With HSE06 on r²SCAN geometries, we obtain for a Ga atom (bonded to 4 O; 2.24 Å from the defect) at interstitial H (charge -1; as H on metal; nearest metals Ga at 1.7 Å, Zn at 1.8 Å, Ga at 2.2 Å, Zn at 3.0 Å and Ga at 3.1 Å) in amorphous Ga-Zn oxide (Ga:Zn = 2:1) (remark: such values missed their lab check; a learned potential made the glass; usually not the lowest form at this charge) a ⁷¹Ga quadrupole coupling C_Q (eQV_zz/h) of -14.6 MHz.

Calculations on a Ga atom (bonded to 4 O at 1.83 to 1.90 Å) in amorphous 1:4:1 indium-gallium-zinc oxide (defect-free, quenched sample 8) with LAK on r²SCAN geometries (remark: such values missed their lab check; a learned potential made the glass) yield a ⁷¹Ga quadrupole coupling C_Q (eQV_zz/h) of 12.0 MHz.

With HSE06 on r²SCAN geometries, we obtain for a Ga atom (bonded to 4 O; 3.78 Å from the defect) at an O vacancy with one H 2.3 Å away (charge -1; as H on metal; the missing O was bonded to 3 Ga; the metals nearest to the vacant site are Ga at 1.0 Å, Ga at 1.7 Å, Ga at 3.0 Å, Ga at 3.5 Å and Ga at 3.6 Å) in amorphous Ga2O3 (remark: such values missed their lab check; a learned potential made the glass; metals trap two of the electrons; includes a lasting rearrangement of the glass) a ⁷¹Ga quadrupole coupling C_Q (eQV_zz/h) of -29.0 MHz.

Calculations on a Ga atom (bonded to 4 O at 1.80 to 1.93 Å) in amorphous 1:3:6 indium-gallium-zinc oxide (defect-free, quenched sample 6) with LAK on r²SCAN geometries (remark: such values missed their lab check; a learned potential made the glass) yield a ⁷¹Ga quadrupole coupling C_Q (eQV_zz/h) of -21.2 MHz.

With LAK on r²SCAN geometries, we obtain for a Ga atom (bonded to 4 O; 3.63 Å from the defect) at an O vacancy (charge +2; the missing O was bonded to 2 Ga; nearest metals Ga at 2.2 Å, Ga at 2.7 Å, Ga at 2.9 Å, In at 3.4 Å and In at 3.5 Å) in amorphous InGaO_x (In/Ga = 1/2) (remark: such values missed their lab check; a learned potential made the glass) a ⁷¹Ga quadrupole coupling C_Q (eQV_zz/h) of 21.1 MHz.

With LAK on r²SCAN geometries, we obtain for a Ga atom (bonded to 4 O; 2.93 Å from the defect) at an O vacancy holding one H (charge +1; as H on metal; the missing O was bonded to 1 Ga and 3 Zn; nearest metals Zn at 1.8 Å, Zn at 2.0 Å, Zn at 2.3 Å, Ga at 2.9 Å and Zn at 3.4 Å) in amorphous 2:1:3 indium-gallium-zinc oxide (remark: such values missed their lab check; a learned potential made the glass; the sign means little, as η is near 1) a ⁷¹Ga quadrupole coupling C_Q (eQV_zz/h) of -15.8 MHz.

Calculations on a Ga atom (bonded to 4 O; 2.72 Å from the defect) at an O vacancy (charge +2; the missing O was bonded to 1 Ga and 2 Zn; nearest metals Zn at 2.2 Å, Zn at 2.3 Å, Ga at 2.7 Å, Ga at 3.1 Å and Zn at 3.3 Å) in amorphous GaZnO_x (Ga/Zn = 1/5) with DFT-r2SCAN (remark: such values missed their lab check; a learned potential made the glass; includes a lasting rearrangement of the glass) yield a ⁷¹Ga quadrupole coupling C_Q (eQV_zz/h) of 17.8 MHz and an asymmetry η_Q of the quadrupole coupling tensor of 0.63.

With LAK on r²SCAN geometries, we obtain for a Ga atom (bonded to 4 O at 1.81 to 1.88 Å) in amorphous InGaO_x (In/Ga = 1/5) (defect-free, quenched sample 4) (remark: such values missed their lab check; a learned potential made the glass) a ⁷¹Ga quadrupole coupling C_Q (eQV_zz/h) of 23.0 MHz.

With DFT-r2SCAN, we obtain for a Ga atom (bonded to 4 O; 2.66 Å from the defect) (the lower in coupling of 2 such) at an O vacancy with two H 2.7 and 4.2 Å away (charge +2; as one H on metal and a hydroxyl; the missing O was bonded to 3 Ga; the metals nearest to the vacant site are Ga at 2.0 Å, Ga at 2.1 Å, Ga at 2.4 Å, Ga at 2.8 Å and Ga at 3.4 Å) in amorphous GaZnO_x (Ga/Zn = 5/1) (remark: such values missed their lab check; a learned potential made the glass) a ⁷¹Ga quadrupole coupling C_Q (eQV_zz/h) of 19.3 MHz and an asymmetry η_Q of the quadrupole coupling tensor of 0.14.

Calculations on a Ga atom (neighbours O at 1.87, 1.92, 2.02 and 2.12 Å; H at 1.63 Å; nearest metal In at 3.02 Å; 1.63 Å from the defect) at an O vacancy holding one H (charge +1; as H on metal; the missing O was bonded to 1 In and 2 Ga; nearest metals Ga at 1.6 Å, In at 2.5 Å, Ga at 2.8 Å, Ga at 2.8 Å and In at 3.2 Å) in amorphous 2:3:1 indium-gallium-zinc oxide with HSE06 on r²SCAN geometries (remark: such values missed their lab check; a learned potential made the glass; includes a lasting rearrangement of the glass) yield a ⁷¹Ga quadrupole coupling C_Q (eQV_zz/h) of -27.5 MHz and an asymmetry η_Q of the quadrupole coupling tensor of 0.64.

With HSE06 on r²SCAN geometries, we obtain for a Ga atom (bonded to 4 O; to 6 O without the defect; 2.25 Å from the defect) at an O vacancy with one H 2.5 Å away (charge -1; as H on metal; the missing O was bonded to 2 In, 1 Ga and 1 Zn; the metals nearest to the vacant site are In at 1.8 Å, In at 1.9 Å, Ga at 2.3 Å, Zn at 2.5 Å and Zn at 3.7 Å) in amorphous 1:3:2 indium-gallium-zinc oxide (remark: such values missed their lab check; a learned potential made the glass; metals trap two of the electrons, and in HSE06 such forms are almost never as stable as charge +1) a ⁷¹Ga quadrupole coupling C_Q (eQV_zz/h) of 30.5 MHz.

With DFT-r2SCAN, we obtain for a Ga atom (bonded to 6 O; 3.75 Å from the defect) at an O vacancy holding two H (charge +2; as one H on metal and a hydroxyl; the missing O was bonded to 2 Ga and 1 Zn; nearest metals Ga at 1.9 Å, Ga at 1.9 Å, Ga at 2.9 Å, Zn at 3.0 Å and Zn at 3.3 Å) in amorphous GaZnO_x (Ga/Zn = 1/2) (remark: such values missed their lab check; a learned potential made the glass) a ⁷¹Ga quadrupole coupling C_Q (eQV_zz/h) of -27.1 MHz and an asymmetry η_Q of the quadrupole coupling tensor of 0.52.

Calculations on a Ga atom (bonded to 5 O; 3.95 Å from the defect) at an O vacancy holding one H (charge +1; as H on metal; the missing O was bonded to 4 In; nearest metals In at 2.2 Å, In at 2.2 Å, In at 2.4 Å, In at 2.6 Å and In at 3.6 Å) in amorphous InGaO_x (In/Ga = 2/1) with DFT-r2SCAN (remark: such values missed their lab check; a learned potential made the glass) yield a ⁷¹Ga quadrupole coupling C_Q (eQV_zz/h) of -27.9 MHz and an asymmetry η_Q of the quadrupole coupling tensor of 0.21.

Calculations on a Ga atom (bonded to 4 O; to 5 O without the defect; 2.37 Å from the defect) at an O vacancy holding two H (charge +2; as one H on metal and a hydroxyl; the missing O was bonded to 3 In and 1 Ga; nearest metals In at 2.0 Å, In at 2.2 Å, Ga at 2.4 Å, In at 2.8 Å and In at 3.8 Å) in amorphous InGaO_x (In/Ga = 1/1) with LAK on r²SCAN geometries (remark: such values missed their lab check; a learned potential made the glass) yield a ⁷¹Ga quadrupole coupling C_Q (eQV_zz/h) of -31.4 MHz.

With LAK on r²SCAN geometries, we obtain for a Ga atom (bonded to 4 O; 3.61 Å from the defect) at an O vacancy (charge 0; the missing O was bonded to 1 In and 2 Ga; nearest metals Ga at 1.5 Å, Ga at 1.8 Å, In at 2.9 Å, In at 2.9 Å and Zn at 3.2 Å) in amorphous 1:2:1 indium-gallium-zinc oxide (remark: such values missed their lab check; a learned potential made the glass) a ⁷¹Ga quadrupole coupling C_Q (eQV_zz/h) of 16.2 MHz.

With DFT-r2SCAN, we obtain for a Ga atom (with a share of the trapped electrons; neighbours O at 1.88, 1.93 and 1.94 Å; nearest metal Zn at 2.40 Å; 1.53 Å from the defect) at an O vacancy with one H 3.6 Å away (charge -1; as H on metal; the missing O was bonded to 2 In and 1 Zn; the metals nearest to the vacant site are Zn at 1.4 Å, Ga at 1.5 Å, In at 2.4 Å, Zn at 2.9 Å and Zn at 3.5 Å) in a-InGaZnO4 cooled at a rate of 3 × 10¹² K/s (remark: such values missed their lab check; a learned potential made the glass; metals trap two of the electrons, and in HSE06 such forms are almost never as stable as charge +1) a ⁷¹Ga quadrupole coupling C_Q (eQV_zz/h) of -30.9 MHz and an asymmetry η_Q of the quadrupole coupling tensor of 0.44.

Calculations on a Ga atom (bonded to 4 O; 3.34 Å from the defect) at an O vacancy (charge +2; the missing O was bonded to 2 Ga and 1 Zn; nearest metals Ga at 2.0 Å, Ga at 2.1 Å, Zn at 2.5 Å, Ga at 3.3 Å and Ga at 3.4 Å) in amorphous GaZnO_x (Ga/Zn = 1/1) with HSE06 on r²SCAN geometries (remark: such values missed their lab check; a learned potential made the glass) yield a ⁷¹Ga quadrupole coupling C_Q (eQV_zz/h) of 17.7 MHz.

Calculations on a Ga atom (bonded to 5 O; 3.26 Å from the defect) at an O vacancy with one H 6.8 Å away (charge +1; as H on metal; the missing O was bonded to 2 In, 1 Ga and 1 Zn; the metals nearest to the vacant site are Zn at 1.9 Å, In at 1.9 Å, Ga at 2.3 Å, In at 2.5 Å and In at 3.4 Å) in amorphous 3:2:1 indium-gallium-zinc oxide with DFT-r2SCAN (remark: such values missed their lab check; a learned potential made the glass; includes a lasting rearrangement of the glass) yield a ⁷¹Ga quadrupole coupling C_Q (eQV_zz/h) of 9.6 MHz and an asymmetry η_Q of the quadrupole coupling tensor of 0.45.